First-principles data

CoRhTa4 (P4/mcc) was studied in optPBE-vdW, where its density of states within about 0.4 eV of the Fermi level equals 0.872 states/eV per atom.